When dilute-limit V incorporation in B2 RhY [#221] is calculated with DFT (r2SCAN), the ΔH_sol(V on Y site) is 0.74 eV, the heat of solution of vanadium on the yttrium sublattice at the solubility limit is 1.05 eV, the misfit volume of substitutional vanadium on the yttrium sublattice is -11.9 Å^3 and the binding energy between a vacancy and substitutional vanadium on the yttrium site is 0.07 eV.